Simulation summary

We ran HSE06-D3//r2SCAN+rVV10 on TiCl₄/GaN(0001) with OH and H₂O on the top-layer Ga atoms in a 3:1 ratio (coverage 0.95 per nm², intact) (remark: not checked against measurements; partly dissociated, with a bond stretched by over 18%; the slab has an unscreened polarization field; the surface is metastable, as it has a lower form; a bond of the surface opens) and found that its adsorption energy (negative if bound) is -1.60 eV.
When atomic I adsorbed on Si-terminated C49-TiSi2(021) (axes a < c < b) is calculated with rev-vdW-DF2 (remark: this method missed its lab check), the adsorption energy (negative if bound) is -2.81 eV and the formation energy (against HI(g) and H2(g)) is -1.69 eV.
When fluorine adatom on the (110) face of RhAl with both aluminum and rhodium in the terminating layer is calculated with optB88-vdW//rev-vdW-DF2 (remark: the same calculation in rev-vdW-DF2 missed its lab check), the adsorption energy (negative if bound) is -4.76 eV and the formation energy (against HF(g) and H2(g)) is -0.96 eV.
When H₂(ad) on a Ru(0001) slab preloaded with 1.3 C5H4Et groups per nm² (1.59 nm² cell) is calculated with RPBE//rev-vdW-DF2 (remark: the same calculation in rev-vdW-DF2 missed its lab check on clean surfaces; an adsorbed state may be short-lived), the adsorption energy (negative if bound) is -0.26 eV.